{"formula": "bare Ru(0001) surface", "case": "reaction Ru(PhEt)(Et-chd) → Ru(PhEt)* + Et-chd* (Ru(PhEt)(Et-chd) = (1-ethyl-1,4-cyclohexadiene)(ethylbenzene)ruthenium) at a full inhibitor layer of butanal (bound by butanal → C4H7O* + ½ H2; 3.8 per nm²), less one molecule per cell,, cell footprint 1.57 nm²", "xc": "optB88-vdW//r2SCAN+rVV10", "remark": "not checked against measurements; a spectator ligand has slipped on or left its metal; the inhibitors move aside, over an unknown barrier", "reaction energy (from the separated reactants to the adsorbed products) [eV]": -1.67}
{"formula": "BI3(ads) → BI2(ads) + I(ads) on Mo(110) at a B precoverage of 23.2 nm⁻²", "case": "1.12 nm² of surface per periodic cell", "xc": "optB88-vdW//rev-vdW-DF2", "remark": "not checked against measurements; an adsorbed state may be short-lived", "reaction energy (each species adsorbed separately) [eV]": -0.65}
{"formula": "H2O(ads) → OH(ads) + H(ads) on Rh(111) at a Cl precoverage of 7.0 nm⁻²", "case": "1.01 nm² of surface per periodic cell", "xc": "RPBE//rev-vdW-DF2", "remark": "not checked against measurements", "reaction energy (each species adsorbed separately) [eV]": 1.13}
{"formula": "SiClF2* → SiClF* + F* on the Si-terminated tetragonal MoSi2(112) surface", "xc": "optB88-vdW//rev-vdW-DF2", "remark": "not checked against measurements", "reaction energy (each species adsorbed separately) [eV]": -0.04}
{"formula": "α-cristobalite SiO2(101) slab terminated by 4.9 single Si–OH groups per nm² of surface", "case": "etch step (*O)3Zr(OH) + HF(g) → (*O)3ZrF + H2O(g) (HF replacing OH; Zr in place of the reacting Si atom), computational cell spanning 1.63 nm² in the surface plane", "xc": "RPBE//r2SCAN+rVV10", "remark": "not checked against measurements", "reaction energy (from the separated reactants to the separated products) [eV]": -0.69, "reaction energy (from the separated reactants to the adsorbed products, before desorption) [eV]": -1.05, "desorption energy of the gaseous product [eV]": 0.36}
{"formula": "SiH(CH3)2* dissociation to Si(CH3)2* + H* at the (111) surface of copper", "xc": "optB88-vdW//rev-vdW-DF2", "remark": "not checked against measurements", "reaction energy (each species adsorbed separately) [eV]": 0.17}
{"formula": "bond scission in adsorbed CH3CH2C yielding CH3CHC* + H* on the Ni/Si termination of NiSi(010) (Miller indices for b < a < c)", "xc": "optB88-vdW//rev-vdW-DF2", "remark": "not checked against measurements", "reaction energy (each species adsorbed separately) [eV]": -0.18}
{"formula": "the reaction CNH* → NH* + C* on Al/Ni-terminated NiAl(110)", "xc": "RPBE//rev-vdW-DF2", "remark": "not checked against measurements", "reaction energy (each species adsorbed separately) [eV]": -0.29}
{"formula": "surface reaction Mo(NH2)(CO)(ads) → Mo(NH)(CO)(ads) + H(ads) on the Mo/N-terminated (001) plane of β-Mo2N", "xc": "RPBE//rev-vdW-DF2", "remark": "this method puts whole depositions too far uphill", "reaction energy (each species adsorbed separately) [eV]": 0.27}